First-principles data

ZnAu2MgBa (space group I-4m2, #119); r²SCAN; (ρλ)_c: 27.28 10⁻¹⁶ Ω m²
GaRhRuSc (space group F-43m, #216); r²SCAN; lowest ω_opt(Γ) (< 0 if imaginary): 173.2 1/cm
W3Mo3Ru2 (space group P-4m2); r²SCAN; volume: 15.3 Å³/atom
ordered AlP0.2Sb0.8 (space group R3m, #160); vdW-DF2; lowest ω_opt(Γ) (< 0 if imaginary): 39.07 1/cm